DFT results

adsorbate-free wurtzite-type ZnO(10-10), surface Zn atom (bonded to 3 O, and to N of the adsorbate; 0.1 Å above the adsorbate-free surface's top heavy atom; one of 2 alike) beside the adsorbed product of the step SiH2(NEt2)2 → SiH2(NEt2)* + NEt2*, adsorbed at a surface density of 0.75 × 10¹⁴ per cm²
functional: r2SCAN ΔSCF on r2SCAN+rVV10 geometries
remark: its lab check passed, but had no case like this; its calibration, in a metal, may not carry over; the product may have lower forms
Zn 2p3/2 core ionization energy (relative to the vacuum level of the surface with no adsorbate, calibrated using one experimental peak): 1026.09 eV

reaction AlH(Me-amd)* → Al(Me-amd)* + H* on Al/Cu-terminated θ-CuAl2(101), Me-amd: N,N'-dimethylacetamidinate
functional: harmonic transition-state theory on rev-vdW-DF2
remark: this method missed its lab check on barriers
log10(k1/s⁻¹), forward step, T = 200 °C: 10.3
log10(k1/s⁻¹), forward step, T = 300 °C: 10.6
log10(k1/s⁻¹), forward step, T = 400 °C: 10.9
log10 of the reverse reaction rate per site in s⁻¹ at unit coverages and 300 °C: 10.0

amorphous InGaZnO4 surface carrying 6.9 × 10¹⁴ OH/cm², band of the O-H stretch of OH bonded to Al and In (one mode per cell) at the reacting site after the step O-H* + AlMe3 → O-AlMe2* + CH4, cell area 1.2 nm²
functional: DFT (PBEsol)
remark: such values missed their lab check in r2SCAN+rVV10; one small patch, and a learned potential made the glass; the product may have lower forms
band position (harmonic approximation): 3735 cm⁻¹

cleavage of the Si-Si linkage in the Si cluster model SiH3-SiH3 by H2O in aqueous solution, 1 M etchant, no further explicit water, direct path not via an adduct
functional: ωB97M-V/C-PCM//B3LYP-D4
remark: this method missed its lab check
effective activation Gibbs energy at 25 °C (maximum rise above the lowest preceding minimum, reactants included): 177.0 kJ mol⁻¹
log10 of the reaction rate per bond in 1/s from the Eyring equation for pure water at 25 °C: -18.2

Ir (Fm-3m, no. 225), randomly distributed Mg_Ir substitutional defects, defect-to-lattice-site ratio 2.9:100
functional: LDA on PBEsol geometries
N(EF): 0.88 states/(eV atom)

silicon substituting for gallium near the interface of amorphous Al2O3 on amorphous InGaZnO4, d = 0.3 Å from interface 2 into a-InGaZnO4, local coordination 5 × O
functional: HISS
remark: one site in one model; involves a charge at which the stack's own anions bond to each other; not converged with the cell's size; an unsure charge correction; the same calculation in HSE06 missed its lab check
ε(+3/+1) − E_VBM, a-InGaZnO4: 1.63 eV

tetragonal rutile SnO2, (Al_{Sn} + Ta_{Sn}) complex, lowest-energy configuration for each charge state
functional: DD-r2SCAN
remark: not checked against measurements
V_rel (q = 0): -9.3 Å^3
rate of change of formation energy with (001) in-plane biaxial tensile strain at charge 0: 108 meV/%
dE_f/dε (uniaxial stress ∥ [100], tensile ε > 0, q = 0): 22 meV/%

tetragonal SrTiO3 (I4/mcm, no. 140), vanadium-on-titanium substitution, N↑ − N↓ equivalent to 1 μB at q = 0 and 2 μB at q = -1
functional: DD-r2SCAN
remark: depends on the cell's size; may include a distortion of the host itself; such values missed their lab check
vertical photoionization energy for electron emission from charge state -1: 2.15 eV
vertical PL energy, valence band hole captured by the defect at q = -1: 1.60 eV
vertical hole photoionization energy of the defect in charge state 0: 3.73 eV